First-principles data

Crystal, Case, Theory, Remark, Result
clean TiN(100), "reaction MoOCl4 → MoOCl3* + Cl* at a full inhibitor layer of butanethiol (bound by BuSH → C4H9S* + ½ H2; 5.6 per nm²), less one molecule per cell,, 1.78 nm² cell, gas at 10 Pa", transition-state theory on rev-vdW-DF2//r2SCAN+rVV10, "not checked against measurements; from a constrained structure, not a true saddle; other bonds change too; the inhibitors move aside, over an unknown barrier; the reference layer relaxed to a lower form; the top may be a constrained point on the way into the layer; with estimated vibrations", log10 of the back-reaction rate constant in s⁻¹ at 400 °C 8.9
amorphous SiO2 with 4.1 OH/nm², "reaction [C4H9O3P]H* + MoCl5 → [C4H9O3P]MoCl4* + HCl at a full inhibitor layer of butylphosphonic acid (bound by BuPO3H2 + OH* → PC4H10O3* + H2O; 3.4 per nm²), 1.45 nm² cell, gas at 10 Pa", transition-state theory on optB88-vdW//r2SCAN+rVV10, not checked against measurements; a chelated product may be lower; an unconfirmed saddle; one patch of a glass that a learned potential made; the slab has a lower form; with estimated vibrations, log10 of the back-reaction rate constant in s⁻¹ at 400 °C 7.7
clean ruthenium (0001) surface, "reaction Ru(tmm)(CO)3 → Ru(tmm)(CO)2* + CO* (Ru(tmm)(CO)3 = tricarbonyl(trimethylenemethane)ruthenium) at a full inhibitor layer of benzotriazole (bound by benzotriazole → C6H5N3*; 1.9 per nm²), less one molecule per cell,, 1.57 nm² cell, gas at 10 Pa", transition-state theory on r2SCAN+rVV10, not checked against measurements; with estimated vibrations, "log10 of the back-reaction rate constant in s⁻¹ at 250 °C 11.1; log10 of the gross forward rate per site in s⁻¹ at 250 °C, not corrected for the reverse reaction 4.2"
clean tungsten (110) surface, "reaction Mo(C6H6)2 → C12H11Mo* + H* (by C-H scission) at a full inhibitor layer of butanethiol (bound by BuSH → C4H9* + S* + ½ H2; 2.7 per nm²), less one molecule per cell,, 1.48 nm² cell, gas at 10 Pa", transition-state theory on rev-vdW-DF2//r2SCAN+rVV10, "not checked against measurements; a higher saddle may lie on the way; a spectator ligand has slipped on or left its metal; an unconfirmed saddle; other bonds change too; the inhibitors move aside, over an unknown barrier; with estimated vibrations", log10 of the back-reaction rate constant in s⁻¹ at 250 °C 6.7
amorphous HfO2 with 6.7 OH/nm², "reaction [C2H5O]* + Hf(OtBu)4 → OtBu* + [C2H5O]Hf(OtBu)3 (Hf(OtBu)4 = tetrakis(tert-butoxo)hafnium) at a full inhibitor layer of ethanol (bound by EtOH + OH* → C2H5O* + H2O; 5.9 per nm²), 1.19 nm² cell, gas at 10 Pa", transition-state theory on optB88-vdW//r2SCAN+rVV10, "not checked against measurements; from a constrained structure, not a true saddle; in the adsorbed product the ligand only bridges to the surface; one patch of a glass that a learned potential made; the constraint may raise the top; with estimated vibrations", log10 of the back-reaction rate constant in s⁻¹ at 250 °C 8.9
clean molybdenum (110) surface, "reaction MoO2Cl2 → MoO2Cl* + Cl* at a full inhibitor layer of 3-hexyne (bound by hexyne → C6H9* + ½ H2; 3.3 per nm²), 1.54 nm² cell, gas at 10 Pa", transition-state theory on optB88-vdW//r2SCAN+rVV10, "not checked against measurements; from a constrained structure, not a true saddle; the top may be a constrained point on the way into the layer; with estimated vibrations", log10 of the back-reaction rate constant in s⁻¹ at 400 °C -3.3; log10 of the reaction probability per surface collision at 400 °C -5.2
clean copper (111) surface, "reaction C6H4N3* + H2 → benzotriazole + H* at a full inhibitor layer of benzotriazole (bound by benzotriazole → C6H4N3* + ½ H2; 4.7 per nm²), 1.48 nm² cell, gas at 10 Pa", transition-state theory on optB88-vdW//r2SCAN+rVV10, r2SCAN+rVV10 missed its lab check on layers' densities and losses, log10 of the back-reaction rate constant in s⁻¹ at 250 °C 5.2; log10 of the reaction probability per surface collision at 250 °C -8.9
amorphous Al2O3 with 7.2 OH per nm², "reaction [C2H5O]* + MoOCl4 → Cl* + [C2H5O]MoOCl3 at a full inhibitor layer of ethanol (bound by EtOH + OH* → C2H5O* + H2O; 5.4 per nm²), less one molecule per cell,, 1.11 nm² cell, gas at 10 Pa", transition-state theory on rev-vdW-DF2//r2SCAN+rVV10, not checked against measurements; an unconfirmed saddle; in the adsorbed product the ligand only bridges to the surface; one patch of a glass that a learned potential made; the slab has a lower form; with estimated vibrations, log10 of the back-reaction rate constant in s⁻¹ at 400 °C 11.0